DFT results

compound	space group	case	functional	remark	γ_surf [J/m²]
InGaF4(100) surface	Cc	-	r²SCAN	may be polar	0.9
Pt2ZrAl	P63/mmc	(11-20) surface	r²SCAN	-	2.0
indium selenide chloride (InSeCl)	P21/c	(100)-oriented surface	r²SCAN+rVV10	-	0.1
Ba3Sr3In2Ir2O12	R32	(10-11) surface	r²SCAN	may be polar	1.2
Sn2TeSe(012) surface	Pmc21	-	r²SCAN	-	0.2
NiPtSi(210) surface	Pnma	non-spin-polarized	r²SCAN	-	1.5
BaLaZr2AsO5(110) surface	P4/nmm	-	r²SCAN	may be polar	1.2
BaRh2Se4(12-2) surface	P21/m	-	r²SCAN	-	0.6